| crystal | space group | case | theory | remark | result |
|---|---|---|---|---|---|
| gas-phase abstraction Cu(P(CH3)3)(acac) + H → Cu(CH3C(O)CHC(CH2)O)(P(CH3)3) + H2 | - | acac: acetylacetonate | ωB97M-V//ωB97X-D3(BJ) | this method missed its lab check on activation energies | enthalpic barrier at 298 K from infinitely separated reactants along the doublet reaction path 28.4 kJ/mol |
| an antiparallel bilayer of MgBr2 on GaSe sliding from AbbA BaC to AbbA CbA stacking | - | sites lettered from the bottom, anions in capitals, strained to a common lattice | r2SCAN+rVV10 | not checked against measurements | lattice constant a 3.774 Å; biaxial strain in the GaSe layer 0.61 %; biaxial strain in the MgBr₂ layer -1.23 %; change in the potential step ΔV = V(vacuum above) − V(vacuum below) 18.4 mV; magnitude of ΔP_2D/2 on switching (out-of-plane dipole per unit area) 0.081 pC/m; interlayer binding energy (in AbbA BaC stacking) 12.70 meV/Å² |
| non-crystalline In-Zn oxide of metal composition In:Zn = 1:3 | - | In atom (bonded to 5 O; 2.71 Å from the defect) at interstitial H (charge +1; as a hydroxyl; nearest metals Zn at 2.3 Å, In at 2.5 Å, In at 2.5 Å, In at 2.7 Å and In at 2.8 Å) | HSE06 on r2SCAN geometries | such values missed their lab check, which had only other elements; a learned potential made the glass | ¹¹⁵In nuclear quadrupole coupling constant (C_Q) -201 MHz |
| amorphous Ga-Zn oxide (Ga:Zn = 5:1) | - | O atom (bonded to 2 Ga and 1 Zn; 3.61 Å from the defect) at an O vacancy (charge 0; the missing O was bonded to 3 Ga; nearest metals Ga at 1.5 Å, Ga at 1.7 Å, Ga at 2.4 Å, Ga at 3.1 Å and Ga at 3.4 Å) | HSE06 on r2SCAN geometries | such values missed their lab check; a learned potential made the glass | ¹⁷O QCC (C_Q) 5.52 MHz |
| Al7BN8 | Cm | Co on Al's site, an ordered alloy, on the 4b site with 4 N neighbours at a mean 1.90 Å | DD-RSH-CAM | - | minimum Co–N interatomic distance in charge state +3 1.81 Å; Δr(Co) from the lattice site, q = +3 0.17 Å; minimum Co–N interatomic distance in charge state +2 1.84 Å; Δr(Co) from the lattice site, q = +2 0.18 Å; minimum Co–N interatomic distance in charge state 0 1.90 Å; Δr(Co) from the lattice site, q = 0 0.03 Å |
| β-gallium oxide | C2/m | Li–vacancy defect pair (Li_Ga–V_O), -1 charge state, total spin 1/2, 3-coordinate O site (average O–Ga distance 1.91 Å) and 6-coordinate Ga site (average Ga–O distance 2.00 Å), approximate point group C1 | hybrid DFT (HSE06) | this charge is never the stable one | spin population summed over all Ga atoms 0.62 electrons; spin population summed over all Li atoms 0.03 electrons; spin population summed over all O atoms 0.35 electrons |
| Al–Cl bond cleavage (Al(CH₃CH(CH₂)CH₃)3Cl* → Al(CH₃CH(CH₂)CH₃)3* + Cl*) on the Al/Ru termination of RuAl(110) | - | - | harmonic transition-state theory on RPBE//rev-vdW-DF2 | the barrier may be too low, as DFT didn't follow the whole path | log10(k1/s⁻¹), forward step, T = 200 °C 6.1; log10(k1/s⁻¹), forward step, T = 300 °C 7.3; log10(k1/s⁻¹), forward step, T = 400 °C 8.2; log10(k_rev/s⁻¹) at 300 °C, per site at unit coverages 3.1 |
| bare (110)-oriented tungsten surface | - | ordered monolayer of the carboxylic acid C7H5F9O2 (R-COOH → RCOO* + ½ H2, R = 1H,1H,2H,2H-perfluorohexyl), areal density 2.83 nm⁻², 1-molecule supercell | rev-vdW-DF2 | not checked against measurements | Φ_bare 5.11 eV |
| niobium nitride | P6̄m2 | Clᵢ migration, in its equilibrium configuration Cl kicks out a host N atom and occupies its site | DFT (r2SCAN) | not checked against measurements; the small cell strains the interstitial, raising its energy; the small cell strains the saddle, raising its energy; a lower path may have been missed; reaching this path from the most stable site may cost more | 3D migration energy barrier Em without zero-point correction 4.21 eV; migration energy for three-dimensional diffusion including zero-point energy 4.20 eV |
| rutile tin dioxide | P4₂/mnm | Al–Al defect pair (Al_Sn–Al_Sn), charge 0, spin 1, about C1 symmetry, nucleus: Sn with 6 O at 2.05 to 2.21 Å, 2.21 Å from the atom with the most spin | PBEsol on HSE06 geometries | not a gapped ground state in this method | spin density integrated over the atom's Voronoi cell -0.007 electrons |
| a shorted capacitor of polar (Pca21) HfO2 (001) between Mo(110) electrodes | - | 8 cation planes thick, bcc Mo strained to fit the film, abrupt single-domain model, polarization counted from cubic fluorite, with 1/2 O removed and 1/2 N added for each outermost cation at its top interface, polarized toward the top interface, at the interface that the polarization points toward | r2SCAN+rVV10 | not checked against measurements; the film reconstructed here | number of contacts per unit area between film Hf and electrode Mo atoms 30.6 per nm²; shortest Hf(film)–Mo(electrode) distance 2.76 Å; mean contact distance d(Hf_film–Mo_electrode) 3.21 Å |
| second intermediate state on the reaction path for Ge–Si bond rupture by HF in water-solvated Ge(SiH₃)(OH)₂-SiH₃ (cluster model for SiGe) | - | 6 further explicit waters, etchant at 1 mol/L, associative path; at this point: with the bond broken and a new group on the center | ωB97M-V/SMD//B3LYP-D4 | - | IAO charge on the central Ge atom 1.35 e; IAO partial charge of the leaving silicon atom -0.25 e; WBI of the newly formed Ge–F bond 0.60 |
| zinc-blende InP | F-43m | P on In's site next to P on In's site, charge -1, spin 1/2, about C1 symmetry, nucleus: In with 4 P at 2.55 to 2.58 Å, 4.41 Å from the atom with the most spin | PBEsol on HSE06 geometries | this charge is never the stable one | spin density integrated over the atom's Voronoi cell 0.028 electrons |
| the reaction HCOOH* → COOH* + H* on Ru(10-15) precovered with 5.9 C2H5 per nm² | - | 1.35 nm² cell | harmonic transition-state theory on rev-vdW-DF2 | this method missed its lab check on clean surfaces' barriers; the layer has a lower arrangement that the search missed; the search may have missed a lower arrangement of the layer; any barrier to entering the layer is left out | common logarithm of the reaction probability per surface collision from the gas phase at 300 °C, layer blocking not included -5.9 |
| NiSi2 | Fm-3m | Sb migration by the vacancy mechanism, on Si's site, paired with a vacancy of Si | optB86b-vdW on r2SCAN geometries | not checked against measurements | vacancy–solute binding energy, positive for attraction 0.70 eV |
| gaseous AlH2(OSiMe3) | - | name: dihydrido(trimethylsiloxo)aluminium | binary-encounter-Bethe (BEB) theory on G0W0 levels//ωB97X-D3(BJ) | not checked against measurements | electron energy at the peak of the ionisation cross section 70 eV |
| gas-phase ligand exchange via proton transfer Co(CH₂CHCH₂)(CO)₃ + (CH₃)₃CNH₂ → Co((CH₃)₃CNH)(CO)₃ + CH₃CHCH₂ | - | - | ωB97X-D3(BJ) | - | ΔS‡(298 K, 1 bar) relative to separated reactants on the singlet surface -186.4 J/(mol K); ZPE correction to the singlet barrier height measured from the isolated reactants -8.8 kJ/mol |
| aqueous [WO2(C6H5O)(OH)2]⁻ | - | trigonal bipyramidal, singlet, ligand bound by 1 phenolic O; ligand, in any protonation state: phenolate | B3LYP-D4/C-PCM with no outer waters | - | r(W–O_phenolic) 1.979 Å; tungsten–oxo bond distance 1.752 Å; shortest W–OH bond length 1.959 Å; greatest tungsten–oxygen distance to coordinated OH⁻ 2.000 Å |
| low-cristobalite SiO₂ (101) facet terminated by single silanols at 4.9/nm² | - | C atom (in a molecule with no bond to the surface; bonded to 3 H and C; one of 2 alike) of intact adsorbed HNEt2, adsorbate coverage of 0.61 per nm² | HSE06 ΔSCF on r2SCAN+rVV10 geometries | its lab check passed, but had no case like this; at best metastable, as a reacted form is lower | C 1s core ionization energy (relative to the vacuum level of the surface with no adsorbate, calibrated using one experimental peak) 290.51 eV |
| the reaction N2H4* + Cl* → NH2NH* + HCl* on Mo(321) precovered with 7.2 Cl per nm² | - | 1.11 nm² cell | rev-vdW-DF2 | the barrier may be too high, as the path starts above the reactants' lowest state | N-H separation at the saddle point for the dissociating bond 1.36 Å; length of the forming H-Cl bond in the transition state 1.50 Å; absolute value of the transition-state imaginary frequency, frozen slab 481 cm-1; total net Bader charge of the adsorbed species in the TS geometry -0.49 e; zero-point energy correction to the forward activation energy -0.18 eV |
| a single Zn adatom at an A step (with a square microfacet) of Co(0001) | - | - | r2SCAN+rVV10 | this method missed its lab check on metal adatoms | E_ads(step foot) relative to the gas-phase atom (negative = exothermic) -2.149 eV |
| solid Cr(C5H7O3)3 (C5H7O3 has SMILES COC(=O)C=C(C)[O-]) | - | molecular crystal, SG P1̄, 2 f.u./primitive cell, hypothetical packing modeled on the Al analog | PBE0-D4//rev-vdW-DF2 | the same calculation in rev-vdW-DF2 missed its lab check on differences between like compounds; melting and decomposition are ignored; this method overstates metal-organics' vapor pressures, on average over tenfold; a very soft mode may overstate the entropy and pressure | log₁₀(P_sat/Pa) at 25 °C -1.7; log₁₀(P_sat/Pa) at 75 °C 1.5; log₁₀(P_sat/Pa) at 125 °C 3.9; log₁₀(P_sat/Pa) at 175 °C 5.7; temperature giving 1 Torr saturation vapor pressure over the solid 360 K |
| GaN, layered hexagonal, buckling suppressed by constraint, cation-site dopants Be (4.17%) and Si (4.17%) | - | stress-free, Ga₄₄Be₂Si₂N₄₈ SQS supercell, one configuration | HSE06 on r2SCAN+rVV10 geometries | not checked against measurements | ΔEv relative to wurtzite (anion alignment) 0.47 eV; ΔCBM vs. wurtzite, anion alignment -0.05 eV |
| bare NiSi(010), in the setting Pnma, whose b is the shortest axis | - | Cl atom (in Cl3Nb; bonded to Nb, and to Si of the surface; Cl-Nb 2.91 Å, Cl-surface Si 2.13 Å) of reacted NbCl5 (split into Cl3Nb (on Ni and Si), Cl (on Si) and Cl (on Ni and Si)), coverage 0.89 per nm² | RPBE ΔSCF on r2SCAN+rVV10 geometries | not checked against measurements; the thin slab distorts; the surface is metastable, as it has a lower form; other products may be lower | ΔEB(Cl 2p3/2) + Φ(adsorbate-free surface), relative to the average over 5 Cl bonded to Nb in gaseous NbCl₅ -2.61 eV |